Computed values

According to DFT-r2SCAN, a neutral aluminum vacancy defect (site 3 of 3) in Al3N7Sc3Y (Cm, monoclinic) (calculated in a cell of 42 atoms) (remark: doubtful: the moment doesn't fit the electron count, so bands are partly filled on this k-mesh) has a total spin magnetic moment of the cell of 2 μ_B and a largest on-site spin moment of 0.494 μ_B. At the SCAN+rVV10 level, the neutral copper interstitial in CaF4Mg (C2/c, monoclinic) (calculated in a cell of 24 atoms) shows a total spin magnetic moment of the cell of 1 μ_B and a largest on-site spin moment of 0.295 μ_B. According to HSE06+D3(BJ), a chlorine substitutional on selenium (site 5 of 6) in ordered Ga0.875Al0.125Te0.25Se0.75 (P3m1, trigonal) (1/18 substitution) (remark: doubtful) has a total spin magnetic moment of the cell of 1 μ_B. At the LAK level, a bismuth substitutional on germanium (site 1 of 2) in Ge2NbO8Y (I-4m2, tetragonal) (1/6 substitution) (remark: doubtful: the moment doesn't fit the electron count, so bands are partly filled on this k-mesh) shows a total spin magnetic moment of the cell of 0.778 μ_B and a largest on-site spin moment of 0.133 μ_B. According to DD-RSH-CAM, a tantalum substitutional on yttrium (site 2 of 2) in h-InO3Y (1/6 substitution) (remark: doubtful: the k-mesh, or the interpolation on it, may be too coarse) has a total spin magnetic moment of the cell of 0.500 μ_B and a largest on-site spin moment of 0.084 μ_B. According to HISS, a neutral platinum vacancy defect (site 3 of 4) in MnPt9Zr2 (P4/mmm, tetragonal) (calculated in a cell of 24 atoms) has a total spin magnetic moment of the cell of 10.68 μ_B and a largest on-site spin moment of 4.531 μ_B. At the SCAN+rVV10 level, a titanium substitutional on antimony in O4RhSb (P2_1/c, monoclinic) (x_Ti = 25%) shows a total spin magnetic moment of the cell of 1 μ_B and a largest on-site spin moment of 0.203 μ_B. At the rVV10 level, a barium substitutional on tungsten in 2H-S2W (P6_3/mmc, hexagonal) (1/8 substitution) (remark: doubtful: the moment doesn't fit the electron count, so bands are partly filled on this k-mesh) shows a total spin magnetic moment of the cell of 0.562 μ_B and a largest on-site spin moment of 0.061 μ_B.